Relaxed structures from a DFT study of N on S's site next to Ta on W's site in WS2 (P63/mmc); 2H polytype, at the measured lattice

They can include metastable forms, forms that only their symmetry keeps from distorting, and reference structures, such as a clean host or a free molecule. Many lattices were held, and may come from another functional. Learned potentials proposed many of the starting structures, and made any amorphous part.

A supercell with the defect (1 N, 79 S, 1 Ta and 39 W atoms), relaxed in r2SCAN:
120
Lattice="6.306 -10.9223 0 3.153 0 12.323 -11.0355 -8.1917 0" pbc="T T T"
S -3.155 -18.203 1.508
S -4.73 -15.473 1.511
S -1.578 -15.471 1.514
S -6.306 -12.743 1.511
S -3.154 -12.742 1.516
S -0.002 -12.741 1.514
S 3.154 -12.74 1.507
S -7.885 -10.01 1.508
S -4.73 -10.012 1.513
S -1.579 -10.012 1.515
S 1.575 -10.012 1.511
S 4.727 -10.014 1.506
S -6.306 -7.28 1.512
S -3.155 -7.282 1.514
S -0.001 -7.282 1.512
S 3.151 -7.282 1.51
S -1.58 -4.55 1.508
S 1.575 -4.551 1.507
S -4.731 -4.549 1.513
S -0.006 -1.817 1.505
W -4.731 -17.294 3.074
W -1.578 -17.294 3.076
W -6.307 -14.564 3.076
W -3.155 -14.564 3.08
W 0 -14.562 3.079
W -7.884 -11.833 3.073
W -4.731 -11.833 3.08
W -1.577 -11.832 3.081
W 1.577 -11.833 3.076
W 4.728 -11.831 3.075
W -9.462 -9.102 3.074
W -6.307 -9.101 3.075
W -3.154 -9.102 3.08
W -0.001 -9.103 3.078
W 3.153 -9.103 3.076
W -4.73 -6.37 3.078
W -1.578 -6.371 3.076
W 1.577 -6.371 3.077
W -3.154 -3.639 3.075
W -0.001 -3.64 3.071
S -3.155 -18.203 4.64
S -4.732 -15.476 4.645
S -1.578 -15.475 4.646
S -6.31 -12.744 4.643
S -3.156 -12.744 4.647
S 0.001 -12.743 4.646
S 3.154 -12.742 4.644
S -7.883 -10.014 4.637
S -4.733 -10.011 4.646
S -1.578 -10.012 4.647
S 1.577 -10.013 4.644
S 4.729 -10.012 4.643
S -6.308 -7.282 4.644
S -3.154 -7.281 4.645
S -0.001 -7.281 4.643
S 3.153 -7.282 4.643
S -4.729 -4.55 4.645
S -1.576 -4.55 4.641
S 1.575 -4.549 4.64
S -0.004 -1.823 4.637
S 1.585 -0.948 7.509
S -1.534 -17.275 7.695
S -3.145 -14.571 7.71
S 0.021 -14.555 7.703
S 3.171 -14.559 7.697
S -4.726 -11.835 7.704
S -1.573 -11.839 7.702
S 1.59 -11.835 7.7
S 4.748 -11.834 7.695
S -6.307 -9.102 7.699
S -3.154 -9.107 7.702
S -0.005 -9.112 7.693
S 3.141 -9.104 7.691
S 6.283 -9.087 7.692
S -4.7 -6.364 7.694
S -1.565 -6.378 7.691
S 1.577 -6.387 7.682
S 4.727 -6.372 7.701
S 0.004 -3.655 7.681
S 3.162 -3.655 7.683
Ta 7.891 -10.095 9.244
W 1.581 -4.564 9.243
W 0.09 -1.805 9.215
W 3.079 -1.806 9.216
W -1.552 -15.467 9.267
W 1.602 -15.469 9.264
W -3.152 -12.748 9.267
W 0.013 -12.739 9.267
W 3.182 -12.736 9.259
W -4.742 -10.008 9.263
W -1.577 -10.017 9.264
W 1.574 -10.014 9.26
W 4.716 -10.01 9.257
W -6.274 -7.274 9.26
W -3.137 -7.283 9.262
W 0.005 -7.289 9.256
W 3.146 -7.287 9.259
W 6.298 -7.281 9.267
W -1.56 -4.556 9.254
W 4.725 -4.553 9.259
N 1.585 -0.943 10.231
S -1.548 -17.304 10.822
S -3.147 -14.573 10.826
S 0.025 -14.557 10.829
S 3.184 -14.558 10.823
S -4.736 -11.832 10.825
S -1.572 -11.836 10.83
S 1.599 -11.832 10.826
S 4.798 -11.835 10.802
S -6.357 -9.103 10.804
S -3.157 -9.104 10.826
S -0.001 -9.106 10.827
S 3.143 -9.104 10.825
S 6.295 -9.116 10.821
S -4.701 -6.367 10.828
S -1.558 -6.372 10.825
S 1.576 -6.375 10.822
S 4.718 -6.37 10.824
S 0.031 -3.619 10.801
S 3.133 -3.618 10.804
